{"compound": "Mo2P2O", "space_group": "R-3m", "system": "(0001) surface, 6.2 Å film", "method": "DFT (PBE)", "work function φ [eV]": 4.77}
{"compound": "AgCuNiSn", "space_group": "F-43m", "system": "(110) surface, 4.4 Å film", "method": "DFT (PBEsol)", "work function φ [eV]": 4.35}
{"compound": "iron palladium (FePd)", "space_group": "R-3m", "system": "(11-20)-oriented surface, 6.7 Å film", "method": "DFT (PBEsol)", "work function φ [eV]": 4.51}
{"compound": "VWCN", "space_group": "R3m", "system": "(11-20)-oriented surface, 9.1 Å film", "method": "DFT (r2SCAN)", "work function φ [eV]": 4.43}
{"compound": "RuIr", "space_group": "R-3m", "system": "(11-20)-oriented surface, 5.4 Å film", "method": "DFT (PBEsol)", "work function φ [eV]": 4.89}
{"compound": "NaTl-type LiZn", "space_group": "Fd-3m", "system": "(111)-oriented surface, 10.5 Å film", "method": "DFT (PBEsol)", "work function φ [eV]": 4.07}
{"compound": "rutile tungsten dioxide", "system": "(001)-oriented surface, 6.7 Å film", "measured": "WO2 (P21/c): work function 4.95 eV", "method": "DFT (PBE)", "work function φ [eV]": 3.94}
{"compound": "MnP-type platinum monogermanide", "space_group": "Pnma", "system": "(001)-oriented surface, 12.2 Å film", "method": "DFT (LDA)", "work function φ [eV]": 4.85}
{"compound": "nickeline (nickel arsenide)", "system": "(11-20)-oriented surface, 7.3 Å film", "method": "DFT (PBEsol)", "work function φ [eV]": 4.97}
{"compound": "HfCoNiSi2", "space_group": "C2/m", "system": "(010) surface, 7.4 Å film", "method": "r²SCAN+rVV10", "work function φ [eV]": 4.76}
{"compound": "ordered Co2Hf0.5Zr0.5Si2", "space_group": "C2/m", "system": "(010)-oriented surface, 5.5 Å film", "method": "WC", "work function φ [eV]": 4.35}
{"compound": "vanadium diselenide (VSe2)", "system": "Sb_V center in a sheet, under +1.6% of biaxial strain in its plane, 1 in 12", "method": "DFT (r2SCAN)", "remark": "not the ground state; doubtful", "work function φ [eV]": 5.20}